Simulation summary

HSE06 on r2SCAN geometries run on amorphous In-Ga mixed oxide with a molar In-to-Ga ratio of 1:2, O atom (bonded to 2 In and 1 Ga; to 3 In and 1 Ga without the defect; 2.07 Å from the defect) at an O vacancy (charge +2; the missing O was bonded to 2 In and 2 Ga; nearest metals Ga at 2.3 Å, In at 2.4 Å, Ga at 2.4 Å, In at 2.4 Å and Ga at 3.3 Å) (remark: such values missed their lab check; a learned potential made the glass) finished: oxygen-17 quadrupolar coupling C_Q = 4.24 MHz
r2SCAN run on amorphous Ga-Zn oxide (Ga:Zn = 1:5), O atom (bonded to 1 Ga and 2 Zn; 2.98 Å from the defect) at an O vacancy (charge 0; the missing O was bonded to 1 Ga and 2 Zn; nearest metals Zn at 1.6 Å, Zn at 1.6 Å, Ga at 1.6 Å, Zn at 3.2 Å and Zn at 3.4 Å) (remark: such values missed their lab check; a learned potential made the glass) finished: oxygen-17 quadrupolar coupling C_Q = 4.86 MHz, quadrupole asymmetry parameter η = 0.82
r2SCAN run on a-InGaZnO (In:Ga:Zn = 3:2:1), O atom (bonded to 3 In and 1 Zn at 1.94 to 2.54 Å), pristine structure from quench run 4 (remark: such values missed their lab check; a learned potential made the glass) finished: oxygen-17 quadrupolar coupling C_Q = 4.73 MHz, quadrupole asymmetry parameter η = 0.61
HSE06 on r2SCAN geometries run on a-InGaZnO (In:Ga:Zn = 1:1:4), O atom (bonded to 1 In, 1 Ga and 1 Zn; 3.03 Å from the defect) at an O vacancy holding two H (charge +2; as one H on metal and a hydroxyl; the missing O was bonded to 1 In, 1 Ga and 2 Zn; nearest metals Ga at 1.9 Å, Zn at 2.0 Å, In at 2.6 Å, Ga at 3.3 Å and Zn at 3.5 Å) (remark: such values missed their lab check; a learned potential made the glass; the structure isn't a minimum in HSE06; the sign means little, as η is near 1) finished: oxygen-17 quadrupolar coupling C_Q = -4.76 MHz
HSE06 on r2SCAN geometries run on a-InGaZnO (In:Ga:Zn = 2:3:1), O atom (bonded to 3 In and 1 Ga at 1.90 to 2.38 Å), pristine structure from quench run 5 (remark: such values missed their lab check; a learned potential made the glass) finished: oxygen-17 quadrupolar coupling C_Q = -2.80 MHz
HSE06 on r2SCAN geometries run on amorphous In-Zn mixed oxide with a molar In-to-Zn ratio of 5:1, O atom (bonded to 2 In and 1 Zn at 1.99 to 2.09 Å), pristine structure from quench run 3 (remark: such values missed their lab check; a learned potential made the glass) finished: oxygen-17 quadrupolar coupling C_Q = 3.81 MHz
HSE06 on r2SCAN geometries run on amorphous In-Zn oxide (In:Zn = 1:1), O atom (bonded to 3 In and 1 Zn; 3.94 Å from the defect) at an O vacancy holding one H (charge -1; as H on metal; the missing O was bonded to 1 In and 2 Zn; nearest metals Zn at 1.7 Å, Zn at 1.9 Å, In at 2.1 Å, Zn at 3.3 Å and Zn at 3.5 Å) (remark: such values missed their lab check; a learned potential made the glass; it may ionize in a larger cell; metals trap two of the electrons, and in HSE06 such forms are almost never as stable as charge +1) finished: oxygen-17 quadrupolar coupling C_Q = 1.50 MHz
LAK on r2SCAN geometries run on amorphous In-Ga oxide (In:Ga = 1:5), O atom (bonded to 1 In and 2 Ga; 2.94 Å from the defect) at interstitial H (charge +1; as a hydroxyl; nearest metals Ga at 2.3 Å, Ga at 2.5 Å, In at 2.8 Å, Ga at 2.8 Å and In at 3.3 Å) (remark: such values missed their lab check; a learned potential made the glass; includes a lasting rearrangement of the glass) finished: oxygen-17 quadrupolar coupling C_Q = 5.07 MHz